First-principles data

transition-state theory with Eckart tunneling on ωB97M-V//ωB97X-D3(BJ) run on gas-phase VOCl3 + CH3CH(CH3)OH ⟶ VO(CH3CH(CH3)O)Cl2 + HCl (remark: this method missed its lab check on rates) finished: log10 of the reaction probability per collision (100 °C, high-pressure limit) = -10.0, log10 of the reaction probability per collision (200 °C, high-pressure limit) = -9.2, log10 of the reaction probability per collision (300 °C, high-pressure limit) = -8.7, log10 of the reaction probability per collision (400 °C, high-pressure limit) = -8.3